Crystal  Case  Theory  Bond length from Cr to the ligand's alcohol OH [angstrom]  Cr–OOH distance [angstrom]  Shortest Cr–O(water) distance [angstrom]  Length of the longest chromium–water bond [angstrom]
[Cr(C₂H₈NO)(OH)(H₂O)₄]³⁺ complex in water  octahedral, quartet, ligand bound by 1 alcohol OH, protonated at amine N and coordinated alcohol O; ligand, in any protonation state: ethanolamine  B3LYP-D4/C-PCM with no outer waters  2.013  1.867  2.014  2.067